First-principles data

[optB88-vdW//rev-vdW-DF2] CH3Cl(ads) → CH3(ads) + Cl(ads) on Si-terminated C54-phase TiSi2(111) (remark: the same calculation in rev-vdW-DF2 missed its lab check): activation barrier from the adsorbed reactant = 0.87 eV, energy of the transition state relative to the gas-phase reactant = 0.54 eV
[HSE06] wurtzite Al0.75Sc0.25N with In on 4.17% of the cation sites, stress-free, one quasi-random Al34Sc12In2N48 cell: longitudinal sound speed along c at open circuit = 9.09 km/s
[r2SCAN] Cl occupying the oxygen site in a-InGaZnO4 cooled from the melt at 3 K/ps, parent site O, CN = 3: Ga (1.84 Å), In (2.06 Å), In (2.12 Å) (remark: a learned potential made the glass; not checked against measurements; one site in one model): reaction energy of filling the O vacancy (negative if favourable) (from ½Cl2, charge 0 when empty and +1 when filled, Fermi level at the conduction band minimum) = -1.69 eV, reaction energy of filling the O vacancy (negative if favourable) (from ½Cl2, charge +2 when empty and +1 when filled, Fermi level at the conduction band minimum) = -1.39 eV
[HSE06] I adatom on a freestanding 2H-MoS2 monolayer (remark: such sites, shapes and spins missed their lab check): net spin moment (charge +1) = 0.0 μB, distance from the I atom to its nearest neighbour, S (charge +1) = 2.38 Å, height of the I atom above the sheet's outer atomic plane (charge +1) = 2.30 Å, Bader charge of the I atom (charge +1) = 0.28 e, net spin moment (charge 0) = 1 μB, distance from the I atom to its nearest neighbour, S (charge 0) = 2.91 Å
[LDA] GaN (wurtzite), La content 33.3% of cation sites, (0001) film, equibiaxial strain +3%, one SQS realization, cell contents Ga32La16N48 (remark: not checked against measurements): electromechanical coupling kt² = 4.3 %
[scalar-relativistic CCSD(T)] an isolated pair of neutral Cl and Ag atoms, lowest electronic state found, head-on collision, by centre-of-mass energy (remark: not checked against measurements): distance of closest approach (at 1000 eV) = 0.567 Å, distance of closest approach (at 3000 eV) = 0.3863 Å
[PBEsol + Boltzmann transport with a constant mean free path] ε-Cu3Sn [Pmmn], r2SCAN structure, axes a < c < b (remark: the same calculation in r2SCAN missed its lab check): apparent carrier density from the size of the mean Hall coefficient at 295 K = 4.79 ×10²² cm⁻³, Hall mobility at 295 K per nm of mean free path = 1.34 cm²/(V s)
[scalar-relativistic MP2] pair of neutral Si and Co atoms in vacuum, lowest electronic state found, head-on collision, vs. center-of-mass energy (remark: not checked against measurements; far from CCSD(T), as second order isn't enough): distance of closest approach (at 1 eV) = 1.439 Å, distance of closest approach (at 3 eV) = 1.389 Å, distance of closest approach (at 10 eV) = 1.266 Å, distance of closest approach (at 30 eV) = 1.089 Å